Calculated properties

We ran r2SCAN+rVV10 on an unsupported 4-cation-layer slab model of the brookite TiO2 (210) surface (indexed on a 9.2 × 5.4 × 5.1 Å cell, bare) (remark: not checked against measurements; these methods wrongly put other TiO2 phases below rutile) and found that its energy relative to bulk rutile (P42/mnm) is 299.4 meV per cation and its E_rel of the parent bulk (ref. bulk rutile, P42/mnm) is -15.8 meV per cation.